{"compound": "V2In", "space_group": "I4/mmm", "system": "-2% biaxial strain in the (001) plane", "method": "HSE06", "density of states within about 0.2 eV of the Fermi level [states/eV per atom]": 0.413, "mean Fermi velocity [10⁵ m/s]": 5.712, "energy relative to the unstrained cell [meV/atom]": 12.67, "mean in-plane stress, positive in tension [GPa]": -6.623}
{"compound": "ScTa5", "space_group": "#65", "method": "vdW-DF", "density of states within about 0.2 eV of the Fermi level [states/eV per atom]": 1.517}
{"compound": "Co5Al4Si", "space_group": "#123", "method": "WC", "density of states within about 0.2 eV of the Fermi level [states/eV per atom]": 0.541, "spin polarisation near the Fermi level [%]": 21.82, "largest spin moment on one atom [μB]": 0.454}
{"compound": "HfTiCN", "space_group": "#160", "method": "vdW-DF2", "density of states within about 0.2 eV of the Fermi level [states/eV per atom]": 0.327, "mean Fermi velocity [10⁵ m/s]": 6.118, "Drude plasma energy (mean over directions) [eV]": 5.891, "Drude plasma energy (in the basal plane) [eV]": 5.916, "Drude plasma energy (along c) [eV]": 5.842, "resistivity times mean free path, ρλ (mean over directions) [10⁻¹⁶ Ω m²]": 9.596}
{"compound": "LaZnGa2", "space_group": "#166", "method": "AM05", "density of states within about 0.2 eV of the Fermi level [states/eV per atom]": 0.374, "mean Fermi velocity [10⁵ m/s]": 5.758}
{"compound": "L10 VPt", "system": "uniaxial strain ∥ [001]: -1%", "method": "TPSS", "density of states within about 0.2 eV of the Fermi level [states/eV per atom]": 0.683, "mean Fermi velocity [10⁵ m/s]": 4.580}
{"compound": "TiNiCuAl", "space_group": "#216", "system": "ε_biax = -0.5% in the (001) plane", "method": "r2SCAN+rVV10", "density of states within about 0.2 eV of the Fermi level [states/eV per atom]": 0.476, "mean Fermi velocity [10⁵ m/s]": 3.297, "energy relative to the unstrained cell [meV/atom]": 0.354, "mean in-plane stress, positive in tension [GPa]": -0.877}
{"compound": "ScTaC2", "space_group": "R3m", "method": "LDA", "density of states within about 0.2 eV of the Fermi level [states/eV per atom]": 0.345, "mean Fermi velocity [10⁵ m/s]": 2.287}
{"compound": "RuNiCuAl2", "space_group": "#107", "system": "uniaxial strain ∥ [110]: +1.2%", "method": "AM05", "density of states within about 0.2 eV of the Fermi level [states/eV per atom]": 0.448}
{"compound": "Ba2As", "space_group": "I4/mmm", "system": "+3% biaxial strain in the (100) plane, other dimensions held", "method": "PBEsol", "density of states within about 0.2 eV of the Fermi level [states/eV per atom]": 0.649, "energy relative to the unstrained cell [meV/atom]": 15.96, "mean in-plane stress, positive in tension [GPa]": 2.189}
{"compound": "Pd4Zn2AgSn", "space_group": "#123", "method": "PBEsol", "density of states within about 0.2 eV of the Fermi level [states/eV per atom]": 0.385, "elastic constant C11 [GPa]": 247.6, "elastic constant C12 [GPa]": 79.60, "elastic constant C13 [GPa]": 139.6, "elastic constant C33 [GPa]": 198.6, "elastic constant C44 [GPa]": 52.40}
{"compound": "LaNiO4", "space_group": "#2", "system": "+2% strain along [001], no Poisson relaxation", "method": "PBEsol+SOC", "density of states within about 0.2 eV of the Fermi level [states/eV per atom]": 0.524, "largest spin moment on one atom [μB]": 0.493, "largest orbital moment on one atom, in size [μB]": 0.073}
{"compound": "TiNbNi2Zn2", "space_group": "#164", "system": "under 10 GPa pressure", "method": "rVV10", "density of states within about 0.2 eV of the Fermi level [states/eV per atom]": 0.439}
{"compound": "Y4ZrCu", "space_group": "P4/mmm", "method": "r2SCAN+SOC", "density of states within about 0.2 eV of the Fermi level [states/eV per atom]": 1.116}
{"compound": "A15 Nb3Rh", "method": "LDA", "density of states within about 0.2 eV of the Fermi level [states/eV per atom]": 0.794}
{"compound": "Ti2Co", "space_group": "#140", "system": "same cell size and shape as Zr2Co", "method": "LDA", "density of states within about 0.2 eV of the Fermi level [states/eV per atom]": 1.430}
{"compound": "TaRu2Si", "space_group": "P4/mmm", "system": "on the lattice of WRu2Si", "method": "HSE06", "density of states within about 0.2 eV of the Fermi level [states/eV per atom]": 0.544, "mean Fermi velocity [10⁵ m/s]": 5.768}
{"compound": "Hf2RuAu", "space_group": "#225", "system": "same cell size and shape as Hf2RuCu", "method": "r2SCAN+D3(BJ)+SOC", "density of states within about 0.2 eV of the Fermi level [states/eV per atom]": 0.695, "mean Fermi velocity [10⁵ m/s]": 5.296}
{"compound": "MgZrFe4", "space_group": "#216", "method": "r2SCAN", "remark": "doubtful: the average over energy may be far from the value at the Fermi level itself, and can even change the other way", "density of states within about 0.2 eV of the Fermi level [states/eV per atom]": 0.930}
{"compound": "CoNiCuAl3", "space_group": "Amm2", "method": "r2SCAN", "density of states within about 0.2 eV of the Fermi level [states/eV per atom]": 0.464, "Drude plasma energy (mean over directions) [eV]": 5.131, "resistivity times mean free path, ρλ (mean over directions) [10⁻¹⁶ Ω m²]": 10.70}
{"compound": "NbRuIrMo", "space_group": "#47", "system": "same cell size and shape as NbRuIrCo", "method": "PBEsol", "density of states within about 0.2 eV of the Fermi level [states/eV per atom]": 0.895, "mean Fermi velocity [10⁵ m/s]": 6.082}
{"compound": "NbNiAs", "space_group": "#189", "method": "TASK", "density of states within about 0.2 eV of the Fermi level [states/eV per atom]": 0.554}
{"compound": "WPtRu", "space_group": "#129", "system": "same cell size and shape as WPtCu", "method": "HSE06", "density of states within about 0.2 eV of the Fermi level [states/eV per atom]": 0.547}
{"compound": "ZrPt7", "space_group": "#225", "method": "HSE12+SOC", "density of states within about 0.2 eV of the Fermi level [states/eV per atom]": 0.622}
{"compound": "SrCaPt2Ge6", "space_group": "Amm2", "method": "PBEsol+U+SOC", "density of states within about 0.2 eV of the Fermi level [states/eV per atom]": 0.303}
{"compound": "HfZrW2Ge2", "space_group": "#107", "method": "r2SCAN+SOC", "density of states within about 0.2 eV of the Fermi level [states/eV per atom]": 0.343}
{"compound": "YTi2N3", "space_group": "#139", "system": "under 3 GPa pressure", "method": "HSE06", "density of states within about 0.2 eV of the Fermi level [states/eV per atom]": 0.279}
{"compound": "AuCu3", "space_group": "#139", "method": "PBEsol+SOC", "density of states within about 0.2 eV of the Fermi level [states/eV per atom]": 0.293, "mean Fermi velocity [10⁵ m/s]": 9.891}
{"compound": "Y2Ir2Cu", "space_group": "#71", "method": "PBEsol", "density of states within about 0.2 eV of the Fermi level [states/eV per atom]": 0.609, "shear modulus (Hill average) [GPa]": 42.71, "Young's modulus (Hill average) [GPa]": 116.0, "Poisson's ratio (Hill average)": 0.358, "longitudinal speed of sound in a polycrystal [km/s]": 4.211, "transverse speed of sound in a polycrystal [km/s]": 1.978}
{"compound": "BaRuAsO6", "space_group": "P312", "method": "BLYP", "remark": "not the ground state", "density of states within about 0.2 eV of the Fermi level [states/eV per atom]": 0.399, "spin polarisation near the Fermi level [%]": 56.92, "largest spin moment on one atom [μB]": 1.581}
{"compound": "TiAg2Sb", "space_group": "#123", "system": "same cell size and shape as TiCu2Sb", "method": "r2SCAN+SOC", "density of states within about 0.2 eV of the Fermi level [states/eV per atom]": 0.426, "mean Fermi velocity [10⁵ m/s]": 4.694}
{"compound": "Ir3Pb2Al", "space_group": "P4/mmm", "system": "on the lattice of Ir3Ga2Al", "method": "r2SCAN+SOC", "density of states within about 0.2 eV of the Fermi level [states/eV per atom]": 0.729}